Calculated properties

compound & symmetry & system & theory & remark & result & expt. \\
\hline
YCuZnP2 & P3m1, no. 156 & neutral V(Cu) defect, 30-atom supercell, referenced to the pure elements & DFT (LDA) & doubtful: it includes the strain energy of another functional's geometry & formation energy 1.0 eV & - \\
GeSi2N4 & Pm, no. 6 & - & DFT-PBE & - & cell length a 7.790 Å; unit-cell edge length b 2.987 Å; c-axis lattice parameter 7.819 Å & - \\
ilmenite CdSnO3 & R-3 & (0001) surface, 20.0 Å film & DFT-PBEsol & - & calculated energy gap 1.4 eV & bulk CdSnO3 (ilmenite, R-3): band gap 3.07 eV \\
ordered In0.5Ga0.5P(100) surface & Pmn21, no. 31 & 4.0 Å thick & PBEsol+D3(BJ) & doubtful: it includes the strain energy of another functional's geometry & γ_surf 0.8 J m⁻² & - \\
ordered Ge0.75Si0.25 & P-1, no. 2 & neutral H(i) defect, 32-atom supercell & HSE03 & doubtful: differences from other cells or methods may come from unequal k-meshes, smearings or other settings & total spin magnetic moment of the cell 0.000 μB; largest local spin magnetic moment μ_spin 0.000 μB & - \\
AlGaNP & R3m, no. 160 & neutral V(P) defect, 28-atom supercell & DFT-PBEsol & - & average outward movement of the atoms coordinating the defect site -0.206 Å; largest atomic shift in the host crystal 0.343 Å & - \\
monoclinic tricobalt tetraselenide(001) surface & - & 5.3 Å thick & DFT (LDA) & - & work function Φ 5.2 eV & - \\
rock salt scandium mononitride & Fm-3m, no. 225 & neutral V(Sc) defect, 32-atom cell, Sc-rich growth conditions & DFT-PBE & - & formation energy 9.2 eV & - \\
SnSi4C3Ge2 & P3m1, no. 156 & - & PW91 & doubtful: it includes the strain energy of another functional's geometry & ΔH_f 0.4 eV/atom & - \\
CoPd(11-20) surface & P-6m2, no. 187 & 5.3 Å thick & DFT-PBEsol & - & work function Φ 4.7 eV & - \\
aluminium niobate(010) surface & Pbcn, no. 60 & 11.3 Å thick & DFT (r2SCAN) & - & E_vac − E_CBM 3.9 eV & - \\
ordered Al0.5In0.5GaS3 & R3, no. 146 & - & DFT (LDA) & - & hole effective mass m_h* harmonically averaged over directions 0.591 m_0; Voigt–Reuss–Hill shear modulus 36.09 GPa; Young's modulus E in the Hill approximation 96.68 GPa; largest normal-mode wavenumber at the simulation cell's Brillouin-zone center 386.0 cm⁻¹; E_mix (ref. InGaS3 and AlGaS3, both R3c) 1.572 meV per atom; ν_VRH 0.339 & - \\
Ga6P3As2Sb & P3m1, no. 156 & C(As) defect (site 1 of 2), 1 of 6 replaced & PBE+D3 & doubtful & total spin magnetic moment of the cell 0.242 μB; largest local spin magnetic moment μ_spin 0.036 μB & - \\
ordered Hf0.75Zr0.25N(100) surface & Imm2, no. 44 & 4.7 Å thick & DFT-PBE & - & mean nearest-neighbour distance 2.111 Å; film thickness t from the outermost nuclear positions 3.058 Å; min. internuclear distance 2.051 Å & - \\
NiCu2Al(11-20) surface & R-3m, no. 166 & 6.5 Å thick & DFT-PBEsol & - & density of electronic states g(E) within roughly 0.2 eV on either side of the Fermi level 0.616 states/eV per atom & - \\
FeB-type hafnium monosilicide(001) surface & Pnma, no. 62 & 12.9 Å thick & DFT-PBEsol & - & density of electronic states g(E) within roughly 0.2 eV on either side of the Fermi level 0.598 states/eV per atom & - \\